DFT results

When oxygen on the (111) face of iridium subjected to -1.3% strain is calculated with the mean of r2SCAN and BEEF-vdW, the ΔE_ads(O, θ = 1/4 ML) is -1.51 eV, the ΔE_ads(O, 1/4 → 1/2 ML) is -1.22 eV, the adsorption energy of oxygen on increasing the coverage from 1/2 to 1 ML is -0.108 eV, the ΔWF at 1/4 ML coverage is 0.29 eV, the perpendicular O vibrational frequency at 1/4 ML is 504 cm⁻¹ and the energy cost of switching the first and second atomic layers with O on the surface is 0.00 eV atom⁻¹.

We ran LDA (SIESTA, on a learned potential's structure, single-ζ) on a Σ11(113) grain boundary in Ir with S for its roomy atom, in a 2-fold cell and found that its grain boundary specific resistivity is 0.634 fΩ m².

We ran r2SCAN (our DFT code, free layers: 2, k points: 12, layers: 4, vacuum ang: 18) on O* on Y(0001) and found that its ΔE_ads(O, θ = 1/4 ML) is -6.63 eV, its ΔE_ads(O, 1/4 → 1/2 ML) is -6.59 eV, its adsorption energy of oxygen on increasing the coverage from 1/2 to 1 ML is -6.58 eV and its ΔWF at 1/4 ML coverage is 0.12 eV.

We ran PET-MAD (a learned potential) on carbon diffusion along C(replacing Si³⁺)–C(replacing O)–C(replacing Si⁴⁺) across site 40 in model A of the Si(111)/SiO2 interface (Si–O–Si bond angle of 159°) and found that its hop reaction energy (EFS − EIS) is 0.000 eV and its activation barrier Ea for the diffusion jump is 3.80 eV.

When Si-site Se at the junction of amorphous Ti0.50Si0.50 with Si (sample no. 14, layer 1, site no. 2, local environment: 4 Ti, 3 Si) is calculated with PET-MAD (a learned potential, unrelaxed), the ΔE_seg (bulk reference) is -1.19 eV.

We ran PET-MAD (a learned potential) on O_ads on Ta(110) covered with one monolayer of Al and found that its ΔE_ads(O, θ = 1/4 ML) is -5.54 eV, its ΔE_ads(O, 1/4 → 1/2 ML) is -5.49 eV, its adsorption energy of oxygen on increasing the coverage from 1/2 to 1 ML is -6.00 eV and its perpendicular O vibrational frequency at 1/4 ML is 320 cm⁻¹.

We ran r²SCAN on a (10-12) grain boundary in Ru with C in hole 1 and its roomy atom taken out, in a 2-fold cell and found that its E_seg per defect is -0.702 eV, its interfacial energy of the grain boundary is 1.66 J/m², its volume expansion per unit boundary area is 0.588 Å and its grain boundary specific resistivity is 0.6714 fΩ m².

When a Σ11 (332) coincidence site lattice (CSL) boundary in Cu is calculated with LDA (SIESTA, on a learned potential's structure, single-ζ), the grain boundary specific resistivity is 0.1719 fΩ m².

When a Σ9(114) grain boundary in W, second form, with Si for its roomy atom is calculated with r2SCAN (our DFT code, on a learned potential's structure), the grain boundary specific resistivity is 1.692 fΩ m².

We ran r²SCAN on the C impurity occupying Si site 1 in layer 1 of an amorphous Ti0.50Si0.50 contact to Si (1 Ti and 4 Si neighbors, wide sample 10) and found that its volume increase due to the dopant is -11.3 Å3, its E_res after dopant removal is 0.00036 eV and its magnitude of the residual volume change after removing the dopant is 0.088 Å3.

When S for Ge in plane 1 (site 3, with 3 Ti, 2 Ge and 1 Si as neighbours) at a contact of amorphous Ti0.50(Si,Ge)0.50 on Si0.5Ge0.5, sample 2 is calculated with r2SCAN (VASP, relaxed), the ΔE_seg (bulk reference) is -2.08 eV, the change in electron Schottky barrier height is 0.105 eV and the volume increase due to the dopant is 4.48 Å3.

When O2 on O-covered Re(0001) (θO = 3/4 ML) is calculated with BEEF-vdW (Quantum ESPRESSO), the Ea for O2 dissociation is 0.12 eV and the energy change on dissociative chemisorption of O2 is -6.42 eV.

We ran r2SCAN (our DFT code, on a learned potential's structure) on a (10-11) grain boundary in ruthenium with oxygen occupying interstice 1 and replacing the host atom at the spacious site and found that its grain boundary specific resistivity is 0.9692 fΩ m².

When a Σ3(111) grain boundary in Ir with H in hole 2 and H in hole 3, in a 2-fold cell is calculated with r2SCAN (our DFT code, relaxing), the E_seg per defect is -0.416 eV, the interfacial energy of the grain boundary is -0.874 J/m² and the volume expansion per unit boundary area is 0.603 Å.

When sample 6 of the contact of amorphous Ti0.50Si0.50 on silicon with Si replaced by Ga at plane 4, site 1 (4 Si neighbours) is calculated with r²SCAN, the volume increase due to the dopant is 1.47 Å3, the E_res after dopant removal is 0.00013 eV and the magnitude of the residual volume change after removing the dopant is 0.15 Å3.

When As hopping along Si²⁺-O-Sn(for Si⁴⁺) at a Si(110)/SiO2 interface, model A (across 32: Si-O-Si 157°) at +0.7% strain is calculated with PET-MAD (a learned potential), the E_form vs. the atom in crystalline Si is 5.04 eV and the hop reaction energy (EFS − EIS) is -2.38 eV.

When O migration at the model B Si(001)–SiO2 boundary (pathway Si3+–Si3+–O, entry 1, r(Si–Si) = 2.26 Å, θ(Si–O–Si) = 123°) at strain ε = +5.0% is calculated with PET-MAD (a learned potential), the hop reaction energy (EFS − EIS) is 5.19 eV and the activation barrier Ea for the diffusion jump is 5.67 eV.

We ran PET-MAD (a learned potential) on O2 on 1 ML Ru/Pt(111) at an oxygen coverage of 1/4 ML and found that its Ea for O2 dissociation is 0.00 eV and its energy change on dissociative chemisorption of O2 is -6.82 eV.

When P hopping along Ge(for Si⁰)-Si²⁺-O at a Si(110)/SiO2 interface, model E (entry 30: Si-Si 2.35 Å, Si-O-Si 138°) is calculated with PET-MAD (a learned potential), the E_form vs. the atom in crystalline Si is 2.73 eV and the hop reaction energy (EFS − EIS) is 0.0406 eV.

When O adsorbed on monolayer V on Os/Pd(111) under +4% strain is calculated with PET-MAD (a learned potential), the ΔE_ads(O, θ = 1/4 ML) is -7.33 eV, the ΔE_ads(O, 1/4 → 1/2 ML) is -5.59 eV, the adsorption energy of oxygen on increasing the coverage from 1/2 to 1 ML is -5.50 eV and the perpendicular O vibrational frequency at 1/4 ML is 537 cm⁻¹.

We ran r2SCAN (CP2K, on a learned potential's structure, spin orbit: False) on the As atom jumping along Si(0)–Si(III)–O in Si(111)/SiO2 interface model A (entry 13, d(Si–Si) = 2.34 Å, ∠Si–O–Si = 133°) at strain ε = -8.5% and charge q = -1 and found that its E_f (relative to the atom in c-Si and the same-charge host) is 1.31 eV and its hop reaction energy (EFS − EIS) is 4.73 eV.

When Cu hopping along Si⁰-Si³⁺-S(for O) at a Si(111)/SiO2 interface, model E (entry 1: Si-Si 2.33 Å, Si-O-Si 114°) at -1.5% strain is calculated with PET-MAD (a learned potential), the E_form vs. the atom in crystalline Si is -0.0428 eV and the activation barrier Ea for the diffusion jump is 0.228 eV.

We ran HSE06 (our DFT code, unrelaxed) on the phosphorus dopant replacing germanium at site 4 of atomic plane 3 (coordinated by 3 Ge and 1 Si) at the interface between Si0.5Ge0.5 and amorphous Ti0.50(Si,Ge)0.50, sample 4 and found that its ΔE_seg (bulk reference) is -0.4 eV and its change in electron Schottky barrier height is -0.452 eV.

We ran PET-MAD (a learned potential) on the C-doped Cu Σ5(210) GB (interstitial site 1 + loose-site substitution + tight-site vacancy) and found that its E_seg per defect is -1.09 eV, its interfacial energy of the grain boundary is -1.35 J/m² and its volume expansion per unit boundary area is 1.65 Å.

When sample 9 of the contact of amorphous Ti0.50Si0.50 on silicon with Si replaced by As at plane 4, site 4 (4 Si neighbours) is calculated with HSE06+SOC, the ΔE_seg (bulk reference) is -0.134 eV and the change in electron Schottky barrier height is -0.365 eV.

We ran HSE06+SOC on P for Si in plane 5 (site 1, with 4 Si as neighbours) at a contact of amorphous Ti0.33Si0.67 on Si, sample 1 and found that its ΔE_seg (bulk reference) is -0.517 eV and its change in electron Schottky barrier height is -1.15 eV.

When the Σ19(116) GB of Mo with O_i (site 1) + O_i (site 2) + O_Mo (loose site) is calculated with PET-MAD (a learned potential), the E_seg per defect is -2.15 eV and the volume expansion per unit boundary area is 0.904 Å.

We ran r2SCAN (our DFT code) on oxygen on Fe(110) at -4.9% strain and found that its ΔE_ads(O, θ = 1/4 ML) is -3.62 eV, its ΔE_ads(O, 1/4 → 1/2 ML) is -1.96 eV, its adsorption energy of oxygen on increasing the coverage from 1/2 to 1 ML is -1.18 eV and its perpendicular O vibrational frequency at 1/4 ML is 501 cm⁻¹.

When a Σ3(111) grain boundary in Mo, second form, with its roomy atom taken out, in a 2-fold cell is calculated with LDA (SIESTA, on a learned potential's structure, single-ζ), the grain boundary specific resistivity is 0.7871 fΩ m².

We ran r²SCAN on Ga for Si in plane 4 (site 1, with 2 Ge and 2 Si as neighbours) at a contact of amorphous Ti0.50(Si,Ge)0.50 on Si0.5Ge0.5, sample 1 and found that its volume increase due to the dopant is 1.81 Å3, its E_res after dopant removal is 0.00097 eV and its magnitude of the residual volume change after removing the dopant is 0.15 Å3.

When one Si atom moving from O to O past Sn (in place of Si⁴⁺) at the interface between (001) silicon and SiO2 (model A, Si-O-Si angles of 118° and 132° around site 1) is calculated with PET-MAD (a learned potential), the E_form vs. the atom in crystalline Si is 2.34 eV and the hop reaction energy (EFS − EIS) is -0.353 eV.